Computed values

zircon-type hafnium(IV) silicate, Cu_{Hf} defect, charge -1, spin 1, about C2v symmetry, nucleus: Cu with 6 O at 1.99 to 2.18 Å, part of the defect and with the most spin by PBEsol on HSE06 geometries (remark: not checked against measurements) → e²Qq/h for ⁶³Cu 8.76 MHz
A-lanthanum sesquioxide, Cu_{La} defect, charge +1, spin 1/2, about C1 symmetry, nucleus: Cu with 4 O at 1.84 to 1.88 Å and 2 La at 3.21 Å, part of the defect, 3.65 Å from the atom with the most spin by r²SCAN on HSE06 geometries (remark: not checked against measurements; a lower, rearranged state exists) → e²Qq/h for ⁶³Cu 58.4 MHz